Simulation summary

HSE06 ΔSCF on r2SCAN geometries gives an O atom (neighbours Ga at 1.83 Å (which has 4 O), Ga at 1.92 Å (4 O), In at 2.06 Å (5 O); 1.38 Å from the defect) at an O vacancy (charge +2; the missing O was bonded to 1 In, 2 Ga and 1 Zn; nearest metals Ga at 2.1 Å, Ga at 2.2 Å, In at 2.5 Å, Zn at 2.8 Å and Ga at 3.7 Å) in low-density a-InGaZnO4 model with ρ = 5.53 g·cm⁻³ (remark: not checked against measurements; a learned potential made the glass; without the cell's charged background, about 0.2 eV higher per unit of positive charge) an O 1s XPS binding energy shift vs. the mean over O atoms in the defect-free film of 0.79 eV.